Simulation summary

O6 Rh1 Sc3 (space group R-3), interstitial oxygen by r2SCAN, against HSE06's band edges -> acceptor level above the VBM 1.17 eV, distance of the deepest charge transition level from the closer band edge 1.81 eV
wurtzite ZnSe (space group P63mc), N on Se's site by a hydrogen-like model (on r2SCAN's band mass) (remark: a hydrogen-like estimate) -> acceptor level above the VBM 0.11 eV, distance of the deepest charge transition level from the closer band edge 0.11 eV